Simulation summary

r2SCAN run on CaCu₂O₃ in Pmmn, Nb_Ca, 1/8 substitution finished: electronic DOS in a window of about ±0.4 eV centered on the Fermi energy = 0.335 states/eV per atom